r2SCAN gives Ga₃RhRu₂ [Cmmm, No. 65] a states at the Fermi level per eV per atom of its element (Ru 4d) of 1.15, a states at the Fermi level per eV per atom of its element (Rh 4d) of 0.43, a states at the Fermi level per eV per atom of its element (Ga 4s) of 0.009 and a states at the Fermi level per eV per atom of its element (Ga 4p) of 0.10.
r2SCAN gives InNi₅Se [P4/mmm, No. 123] a states at the Fermi level per eV per atom of its element (Ni 3d) of 0.66, a states at the Fermi level per eV per atom of its element (In 5s) of 0.027, a states at the Fermi level per eV per atom of its element (In 5p) of 0.28 and a states at the Fermi level per eV per atom of its element (Se 4p) of 0.34.
r2SCAN gives CuHf₂Zn₃ [Fmmm, No. 69] a states at the Fermi level per eV per atom of its element (Hf 5d) of 1.39, a states at the Fermi level per eV per atom of its element (Cu 3d) of 0.19 and a states at the Fermi level per eV per atom of its element (Zn 3d) of 0.023.
r2SCAN gives Co₂IrSc₄ [R3̄m, No. 166] a states at the Fermi level per eV per atom of its element (Sc 3d) of 0.34, a states at the Fermi level per eV per atom of its element (Co 3d) of 0.23 and a states at the Fermi level per eV per atom of its element (Ir 5d) of 0.063.